| compound | space group | functional | heat of formation [eV per atom] |
|---|---|---|---|
| Hg$_6$MgSe$_6$Te | R3m | DFT (PBEsol) | -0.30 |